Calculated properties

r2SCAN+rVV10 run on tetragonal Hf0.5Zr0.5O2:La,W (P42/nmc, 6.25% La and 3.12% W relative to all cations), cell and ions relaxed to zero stress, single Zr15Hf14La2WO64 SQS cell finished: ECN of La = 7.8, average bond length lav of La = 2.418 Å, ECN of Hf = 6.6, average bond length lav of Hf = 2.134 Å, ECN of Zr = 6.7, average bond length lav of Zr = 2.155 Å
r2SCAN+rVV10 run on La-doped monoclinic Hf0.25Zr0.75O2 (P21/c) with La on 6.25% of cation sites and charge-compensating vacancies on 1.56% of O sites, cell and ions relaxed to zero stress, single Zr23Hf7La2O63 SQS cell finished: ECN of La = 6.2, average bond length lav of La = 2.364 Å, ECN of Zr = 6.6, average bond length lav of Zr = 2.142 Å, ECN of Hf = 6.7, average bond length lav of Hf = 2.130 Å